| Crystal | Space group | Method | Result |
|---|---|---|---|
| niobium indium tin carbide Nb4InSnC2 | P-6m2, No. 187 | r2SCAN meta-GGA | free-carrier plasma frequency 4.55 eV; rms electron group velocity at E_F 5.26 ×10⁵ m/s; product of electrical resistivity ρ and carrier mean free path λ 13.5 ×10⁻¹⁶ Ω m²; lowest plasma frequency ω_p 2.20 eV; maximum plasma frequency 5.35 eV; ρλ product along the best axis 10.0 ×10⁻¹⁶ Ω m² |
| strontium tin bismuth phosphide Sr2SnBiP | P21/m, No. 11 | r2SCAN+rVV10 | elastic tensor component C46 -6.0 GPa |
| strontium copper arsenide SrCu5As3 | Cmcm, No. 63 | r2SCAN meta-GGA | 3d orbital population per Cu atom (occupied states) 9.7; occupied Cu 3d band center relative to the Fermi level -3.21 eV; 4s orbital population per As atom (occupied states) 1.7; occupied As 4s band center relative to the Fermi level -11.60 eV; 4p orbital population per As atom (occupied states) 4.3; occupied As 4p band center relative to the Fermi level -3.79 eV |
| calcium tin selenide CaSnSe3 | R-3, No. 148 | r2SCAN+rVV10 | shear elastic modulus 19.2 GPa; elastic modulus 51.5 GPa; Poisson's coefficient ν 0.34; mass density 4.81 g/cm3; bulk modulus −V(∂P/∂V) 52.7 GPa; universal anisotropy 0.73 |
| palladium sulfide Pd3S2 | C2/c, No. 15 | r2SCAN meta-GGA | mean Bader charge on palladium atoms 0.26 e; mean Bader charge on sulfur atoms -0.39 e |
| yttrium aluminum silicide Y3Al4Si2 | P-62m, No. 189 | r2SCAN meta-GGA | volume 20 Å³/atom |
| CsVO(PO4) | P212121 | r2SCAN+U | opposite-spin valence band edge below the VBM 1.73 eV; fully spin-polarised energy range at the bottom of the conduction band 0.69 eV |
| titanium iron boride Ti3Fe5B2 | P4/mbm, No. 127 | r2SCAN meta-GGA | shortest Fe–B bond length 2.07 angstrom; shortest Ti–B bond length 2.47 angstrom; shortest Ti–Fe bond length 2.47 angstrom |
| Sc3RhGaAl2Ge2 | Amm2 | r2SCAN meta-GGA | shortest Rh–Al bond length 2.55 angstrom; shortest Al–Ge bond length 2.59 angstrom; shortest Ga–Ge bond length 2.60 angstrom; shortest Sc–Rh bond length 2.74 angstrom |
| magnesium cadmium phosphide Mg2CdP2 | P3m1, No. 156 | r2SCAN meta-GGA | E_form -0.6 eV atom⁻¹ |
| CaGaAl | P4/nmm | r2SCAN meta-GGA | ε_2^inter(0.5 eV) 15; ε_2^inter(0.75 eV) 12; ε_2^inter(1 eV) 9.0; ε_2^inter(1.25 eV) 14; ε_2^inter(1.5 eV) 19; ε_2^inter(2 eV) 31 |
| Y-Mg-Ag-Zn compound Y3Mg3AgZn2 | P-62m, No. 189 | r2SCAN meta-GGA | absorption cross section per particle volume (C_abs/V) for a small sphere immersed in water, 400 to 700 nm 23 μm²/μm³; absorption cross section per particle volume (C_abs/V) for a small sphere immersed in water, 700 to 1350 nm 5.5 μm²/μm³ |
| Sr2Au3Ga4Sn | P-4m2 | r2SCAN meta-GGA | ε_2^inter(0.5 eV) 69; ε_2^inter(0.75 eV) 52; ε_2^inter(1 eV) 31; ε_2^inter(1.25 eV) 23; ε_2^inter(1.5 eV) 21; ε_2^inter(2 eV) 19 |
| C14H12N4PbS2 | Pc, No. 7 | r2SCAN+rVV10 | elastic tensor component C44 11.7 GPa; elastic tensor component C55 11.0 GPa; elastic tensor component C66 9.7 GPa; elastic tensor component C15 2.7 GPa; elastic tensor component C25 1.7 GPa; elastic tensor component C35 14.1 GPa |
| La-Pt-Ga compound LaPtGa4 | Cmcm, No. 63 | r2SCAN meta-GGA | free-carrier plasma frequency 4.68 eV; rms electron group velocity at E_F 7.86 ×10⁵ m/s; product of electrical resistivity ρ and carrier mean free path λ 18.7 ×10⁻¹⁶ Ω m²; lowest plasma frequency ω_p 3.65 eV; maximum plasma frequency 5.19 eV; ρλ product along the best axis 15.7 ×10⁻¹⁶ Ω m² |
| Y-Ag-Zn compound Y3Ag3Zn8 | Immm, No. 71 | r2SCAN meta-GGA | absorption cross section per particle volume (C_abs/V) for a small sphere immersed in water, 400 to 700 nm 24 μm²/μm³; absorption cross section per particle volume (C_abs/V) for a small sphere immersed in water, 700 to 1350 nm 3.7 μm²/μm³ |
| strontium cobalt boride Sr2Co5B4 | Fmmm, No. 69 | r2SCAN meta-GGA | magnetic moment 0.0 μ_B/atom |
| LaNiRhSbP | P4/nmm | r2SCAN meta-GGA | K_0 125 GPa |
| CaPt2InSn | P21/m | r2SCAN meta-GGA | lightness (L*) 84; CIELAB red-green coordinate a* -3; b* 10; C* 11 |
| CaTeSe2 | P4/mmm | r2SCAN+rVV10 | ε_2^inter(3 eV) 1.1; ε_2^inter(5 eV) 2.9 |
| KNaNbBr6 | P-31c | r2SCAN+rVV10 | on-site magnetic moment m_Nb 0.70 μB |
| yttrium hafnium nitride Y2Hf2N3 | C2/m, No. 12 | r2SCAN meta-GGA | DOS at E_F 0.29 per eV per atom |
| RbKIn2Pb2 | P4mm | r2SCAN meta-GGA | R(450 nm) 55 %; R(550 nm) 41 %; R(633 nm) 42 %; R(650 nm) 43 % |
| La-Ag-Zn compound LaAgZn3 | P63/mmc, No. 194 | r2SCAN meta-GGA | absorption cross section per particle volume (C_abs/V) for a small sphere immersed in water, 400 to 700 nm 22 μm²/μm³; absorption cross section per particle volume (C_abs/V) for a small sphere immersed in water, 700 to 1350 nm 4.3 μm²/μm³ |
| sodium thallium indium chloride NaTlIn2Cl4 | P2/m, No. 10 | r2SCAN+rVV10 | E_form -1.3 eV atom⁻¹ |
| Mg-Pd-Ag-Au compound Mg2PdAgAu4 | P4/mmm, No. 123 | r2SCAN meta-GGA | worst-axis resistivity scaling figure of merit ρ_0 × λ 11.3 ×10⁻¹⁶ Ω m² |
| Y-Pt-Al compound Y3Pt2Al9 | Immm, No. 71 | r2SCAN meta-GGA | Y 4d projected DOS at the Fermi level (states/eV per Y atom) 0.65; Pt 5d projected DOS at the Fermi level (states/eV per Pt atom) 0.18; Al 3p projected DOS at the Fermi level (states/eV per Al atom) 0.19 |
| Zr-Pt-Cu compound Zr2PtCu | Amm2, No. 38 | r2SCAN meta-GGA | elastic tensor component C44 7.4 GPa; elastic tensor component C55 83.0 GPa; elastic tensor component C66 74.8 GPa |
| BaMgCdBr6 | P-31c | r2SCAN+rVV10 | electron effective mass in the ab plane 0.44 m₀; c-axis electron effective mass 0.54 m₀ |
| Rb2ZrTe3O12 | R-3m, No. 166 | r2SCAN meta-GGA | 5p orbital population per Te atom (occupied states) 1.2; VBM-referenced center of mass of the occupied Te 5p partial DOS -5.58 eV; 2p orbital population per O atom (occupied states) 5.0; VBM-referenced center of mass of the occupied O 2p partial DOS -2.20 eV |
| KVO(SO4)2 | P212121, No. 19 | r2SCAN shifted to the HSE06 gap | refractive index extrapolated to infinite wavelength 1.79; optical dielectric constant 3.21; refractive index n (λ = 589 nm) 1.86; birefringence in the long-wavelength limit 0.080; double refraction for 589 nm light 0.139; Abbe number 15 |
| Cr2Cu2As3O | P4/nmm, No. 129 | r2SCAN+rVV10 | DOS at E_F 0.38 per eV per atom |